DFT results

crystal	system	functional	remark	thickness-mode electromechanical coupling coefficient kt² [%]
wurtzite ZnO with Mg on 16.7% of the cation sites	(0001) film at 0% biaxial strain, one quasi-random Zn40Mg8O48 cell	DFT (PBEsol)	not checked against measurements	8.7
wurtzite AlN with Be on 8.33% of the cation sites and Hf on 8.33% of the cation sites	stress-free, one quasi-random Al40Be4Hf4N48 cell	DFT (r2SCAN)	the same calculation in r2SCAN+rVV10 missed its lab check	6.3